{"formula": "YScC", "sg": "P2/m", "case": "+1.6% [010] uniaxial strain", "xc": "DFT-HSE06", "remark": "without LO-TO splitting", "ω_max(Γ) [1/cm]": 551}
{"formula": "Zr2HfIn3", "sg": "P4/mmm", "xc": "PET-OMAD-S (machine-learned potential)", "enthalpy of formation [eV per atom]": -0.33}
{"formula": "Ti3VC2N2", "sg": "P4mm", "xc": "HISS", "average DOS within approximately ±0.2 eV of the Fermi level [states/eV per atom]": 0.261}
{"formula": "ordered Cs0.5Rb0.5AgTe", "sg": "P-3m1", "xc": "DFT-PBEsol", "enthalpy of formation [eV per atom]": -0.63}
{"formula": "VWAl", "sg": "I4mm", "xc": "AM05", "average DOS within approximately ±0.2 eV of the Fermi level [states/eV per atom]": 0.608, "mean Fermi velocity ⟨vF⟩ [10⁵ m/s]": 3.080}
{"formula": "MnP-type PtGe", "sg": "Pnma", "xc": "DFT-PBEsol", "remark": "without LO-TO splitting", "ω_max(Γ) [1/cm]": 251}
{"formula": "RbAu2PS4", "sg": "I222", "xc": "DFT-PBEsol", "V/N [Å³/atom]": 25.2}
{"formula": "YTeI", "sg": "Pmmn", "xc": "PET-OMAD-S+D3(BJ) (machine-learned potential)", "lowest zone-center optical phonon frequency (negative if imaginary) [1/cm]": 35.83}
{"formula": "GaCl (gallium monochloride)", "sg": "C2/m", "xc": "optPBE-vdW", "remark": "without LO-TO splitting", "ω_max(Γ) [1/cm]": 298}
{"formula": "ordered Ta1.5Nb0.5W", "sg": "P4/mmm", "xc": "DFT-r2SCAN", "crystal density [g cm⁻³]": 16.14, "average nearest-neighbor distance [Å]": 2.797, "a-axis lattice constant [Å]": 3.242, "lattice constant c [Å]": 9.822, "mean distance d_avg of the 8 nearest atoms from the Nb site [Å]": 2.865}
{"formula": "CuTi2As3", "sg": "P-4m2", "case": "with the lattice vectors of CuHf2As3", "xc": "DFT-r2SCAN", "lowest zone-center optical phonon frequency (negative if imaginary) [1/cm]": 60.50}
{"formula": "SnPb3SSe3", "sg": "R3m", "xc": "PET-OMat-S (machine-learned potential)", "enthalpy of formation [eV per atom]": -0.53}